crystal; space group; theory; result
Ga2CoV; P4/mmm; DFT-r2SCAN; "quadrupole coupling size (Co) 39.9 MHz; highest NQR line (Co) 8.50 MHz; field gradient Vzz (Ga) -3.18 ×10²¹ V/m²; field gradient's asymmetry (Ga) 0.10; quadrupole coupling size (Ga) 13.1 MHz; highest NQR line (Ga) 6.58 MHz"
Zn2MgO3; Imm2; DFT-r2SCAN; "quadrupole coupling size (Zn) 0.704 MHz; highest NQR line (Zn) 0.209 MHz"
BiInTa2O8; P-1; DFT-r2SCAN; "quadrupole coupling size (In) 114 MHz; highest NQR line (In) 17.6 MHz"
Ga2Au2ZrMg; P-6m2; DFT-r2SCAN; "quadrupole coupling size (Zr) 5.33 MHz; highest NQR line (Zr) 1.60 MHz; field gradient Vzz (Ga) 9.32 ×10²¹ V/m²; field gradient's asymmetry (Ga) 0.00; quadrupole coupling size (Ga) 38.5 MHz; highest NQR line (Ga) 19.3 MHz"
C15H20BrNO3; P21; r²SCAN+rVV10; "quadrupole coupling size (Br) 553 MHz; highest NQR line (Br) 277 MHz"
Ga3RuCo2; P4/mmm; DFT-r2SCAN; "quadrupole coupling size (Ru) 30.1 MHz; highest NQR line (Ru) 8.29 MHz"
NbBaTeO6; P-31c; DFT-r2SCAN; "quadrupole coupling size (Nb) 20.2 MHz; highest NQR line (Nb) 3.37 MHz; field gradient Vzz (Te) 0.17 ×10²¹ V/m²; field gradient's asymmetry (Te) 0.00; field gradient Vzz (O) 7.81 ×10²¹ V/m²; field gradient's asymmetry (O) 0.20"
GaNbO4; P2/c; DFT-r2SCAN; "quadrupole coupling size (Nb) 74.5 MHz; highest NQR line (Nb) 12.4 MHz"